Computed values

Ag3SbTe4 [Pmn21, No. 31] | r²SCAN+rVV10 | rms displacement at 298 K (Te, a): 0.172 Å | rms displacement at 298 K (Te, b): 0.172 Å | rms displacement at 298 K (Te, c): 0.154 Å